Calculated properties

Calculations on cleavage fracture on a (001) plane decorated with Cu_Mo substitutional defects in tetragonal MoSi$_2$ (space group I4/mmm, tetragonal) (C11b structure, 2.44 Cu per nm² or 1 per 4 primitive cells of the plane, charge-neutral cell, cleaved between atomic planes 1.33 Å apart, Si-terminated on both sides) with r2SCAN yield a traction (at a rigid opening of 2.2 Å) of 4.15 GPa.
With r²SCAN+rVV10, we obtain for the band of the bend of OH bonded to three Hf (mixed with the antisymmetric Mo-O stretch of O bonded to Hf and Mo; motion of the slab's own bonds; the lower in wavenumber of 2 such; one mode per cell) at the reacting site after the step O-H* + O-MoO2Cl* → (O)2MoO2* + HCl (earlier: MoO2Cl2 binds at O-H and loses Cl as HCl) on hydroxylated ($\bar{1}$11) face of monoclinic-phase HfO$_2$ with singly coordinated OH at 2.3 nm⁻² and bridging OH at 2.3 nm⁻² (computational cell 1.3 nm² in area) (remark: other bonds also changed, which the equation doesn't show; the product may have lower forms; less sure, as it couples to atoms that were held) a share of the named motion in the band of 34 %.
With HSE06 (partly with r²SCAN force constants) + T-matrix and Boltzmann transport, we obtain for the $\mathrm{Ag_{Zn}}$ defect in zincite (ZnO) (defects of charge -1 at 1 × 10²⁰ cm⁻³, no scattering by free electrons or holes) (remark: the same calculation in r2SCAN missed its lab check on dopants that give free carriers; the defect's scattering is probably a little low; the longest shear waves are probably too slow) a mean phonon-defect scattering rate (0.5 THz) of 0.11 ns⁻¹ and a mean phonon-defect scattering rate (1 THz) of 3.1 ns⁻¹.
Calculations on zinc blende AlN with Dy on 25% of the cation sites (stress-free, one quasi-random Al36Dy12N48 cell) with HSE06 on r²SCAN+rVV10 geometries (remark: not checked against measurements) yield an energy relative to the wurtzite phase of 116.4 meV per formula unit.